First-principles data

Task: estimate the r²SCAN result for Ca3Ag2AuPSb2 (Amm2) (remark: doubtful: the cell and its end members may not have kept one structure).
Answer: energy of mixing from Ca3Ag3PSb2 and Ca3Au3PSb2 in the P-62m structure -1.890 meV/atom